Within ωB97M-V/SMD//B3LYP-D4 with 12 explicit outer waters and a learned potential's vibrations, the aqueous conversion of [Ta(NO3)(OH)4(H2O)] (octahedral, singlet, ligand bound by 1 O) to [Ta(NO3)(OH)4(H2O)] (pentagonal bipyramidal, singlet, ligand bound by 2 O) (ligand, in any protonation state: nitrate) (remark: not checked against measurements; unsure by about 10 kJ/mol) is found to have a ΔG° at 25 °C of 10.0 kJ/mol.

the aqueous conversion of [Zr(C5H7O2)(OH)(H2O)4]²⁺ (pentagonal bipyramidal, singlet, ligand bound by 2 carbonyl O) to [Zr(C5H7O2)(OH)(H2O)5]²⁺ (dodecahedral, singlet, ligand bound by 2 carbonyl O) (balanced by liquid water; ligand, in any protonation state: acetylacetonate) was studied in PBE0-D3(BJ)/SMD//B3LYP-D4 with no outer waters (remark: not checked against measurements), where its ΔG° at 25 °C equals 15.8 kJ/mol.

the aqueous conversion of [Zn(C2H3O3)(H2O)4]⁺ (octahedral, singlet, ligand bound by 1 alcohol OH and 1 carboxyl O, protonated at coordinated alcohol O) to [Zn(C2H3O3)(H2O)3]⁺ (trigonal bipyramidal, singlet, ligand bound by 1 alcohol OH and 1 carboxyl O, protonated at coordinated alcohol O) (balanced by liquid water; ligand, in any protonation state: glycolate) was studied in LC-ωPBE-D3(BJ)/SMD//B3LYP-D4 with no outer waters (remark: not checked against measurements), where its ΔG° at 25 °C equals 0.2 kJ/mol.

the aqueous conversion of [Ce(NH2OH)(H2O)7]³⁺ (dodecahedral, doublet, ligand bound by 1 O on N, protonated at amine N) to [Ce(NH2OH)(H2O)6]³⁺ (capped trigonal prismatic, doublet, ligand bound by 1 O on N, protonated at amine N) (balanced by liquid water; ligand, in any protonation state: hydroxylamine) was studied in r²SCAN-D4/SMD//B3LYP-D4 with no outer waters (remark: not checked against measurements; Ce's f orbital was held fixed, which can move it by several kJ/mol), where its ΔG° at 25 °C equals 5.4 kJ/mol.

the aqueous conversion of [Cu(CO3)(H2O)4] (octahedral, doublet, ligand bound by 2 O) to [Cu(CO3)(H2O)3] (square pyramidal, doublet, ligand bound by 2 O) (balanced by liquid water; ligand, in any protonation state: carbonate) was studied in ωB97M-V/SMD//B3LYP-D4 with 12 explicit outer waters and a learned potential's vibrations (remark: not checked against measurements; unsure by about 10 kJ/mol), where its ΔG° at 25 °C equals 12.0 kJ/mol.

the aqueous conversion of [Ru(NH3)(H2O)5]⁴⁺ (octahedral, triplet) to [Ru(NH3)(H2O)6]⁴⁺ (capped octahedral, singlet) (equation balanced using liquid H2O) was studied in ωB97M-V/SMD//B3LYP-D4 with no outer waters (remark: not checked against measurements), where its ΔG° at 25 °C equals 31.5 kJ/mol.

Within ωB97M-V/SMD//B3LYP-D4 with no outer waters, the aqueous conversion of [Ti(C2H3O2)(OH)3(H2O)] (distorted octahedral, singlet, ligand bound by 2 carboxyl O) to [Ti(C2H3O2)(OH)3(H2O)2] (octahedral, singlet, ligand bound by 1 carboxyl O) (balanced by liquid water; ligand, in any protonation state: acetate) (remark: not checked against measurements) is found to have a ΔG° at 25 °C of 16.0 kJ/mol.

the aqueous conversion of [Sn(NH3)(H2O)5]²⁺ (distorted pentagonal pyramidal, singlet) to [Sn(NH3)(H2O)4]²⁺ (square pyramidal, singlet) (equation balanced using liquid H2O) was studied in LC-ωPBE-D3(BJ)/SMD//B3LYP-D4 with no outer waters (remark: not checked against measurements), where its ΔG° at 25 °C equals -7.6 kJ/mol.

the aqueous conversion of [Ti(C4H5NO4)(OH)2(H2O)] (octahedral, singlet, ligand bound by 1 amine N and 2 carboxyl O) to [TiO(C4H5NO4)(H2O)3] (pentagonal bipyramidal, singlet, ligand bound by 1 amine N and 2 carboxyl O) (balanced by liquid water; ligand, in any protonation state: iminodiacetate) was studied in ωB97M-V/SMD//B3LYP-D4 with 12 explicit outer waters and a learned potential's vibrations (remark: not checked against measurements; unsure by about 10 kJ/mol), where its ΔG° at 25 °C equals 7.0 kJ/mol.

Within ωB97M-V/SMD//B3LYP-D4 with no outer waters, the aqueous conversion of [Ti(C4H5NO4)(OH)2(H2O)] (distorted octahedral, singlet, ligand bound by 1 amine N and 2 carboxyl O) to [Ti(C4H5NO4)(OH)2] (square pyramidal, singlet, ligand bound by 1 amine N and 2 carboxyl O) (balanced by liquid water; ligand, in any protonation state: iminodiacetate) (remark: not checked against measurements) is found to have a ΔG° at 25 °C of 12.3 kJ/mol.

the aqueous conversion of [Bi(HO2)2(H2O)4]⁺ (roughly octahedral, singlet, ligand bound by 2 O, protonated at O ×2) to [Bi(HO2)2(H2O)3]⁺ (square pyramidal, singlet, ligand bound by 2 O, protonated at O ×2) (balanced by liquid water; ligand, in any protonation state: peroxide) was studied in ωB97M-V/SMD//B3LYP-D4 with no outer waters (remark: not checked against measurements), where its ΔG° at 25 °C equals -2.1 kJ/mol.

the aqueous conversion of [Zn(C2O4)2(H2O)]²⁻ (trigonal bipyramidal, singlet, ligand bound by 4 carboxyl O) to [Zn(C2O4)2(H2O)2]²⁻ (octahedral, singlet, ligand bound by 4 carboxyl O) (balanced by liquid water; ligand, in any protonation state: oxalate) was studied in ωB97M-V/SMD//B3LYP-D4 with 12 explicit outer waters and a learned potential's vibrations (remark: not checked against measurements; unsure by about 10 kJ/mol), where its ΔG° at 25 °C equals 0.0 kJ/mol.